DFT results

[rev-vdW-DF2] otherwise H-passivated (110) surface of Si, band of the bend of SiH bonded to two Cl and Ge (the lower in wavenumber of 2 such; one mode per cell) at the reacting site after the step SiH2Cl2(g) → SiHCl2* + H* (at two bonded surface atoms (bare Ge and bare Ge)), simulation cell of 1.3 nm² (remark: the product may have lower forms): band position (harmonic approximation) = 716 1/cm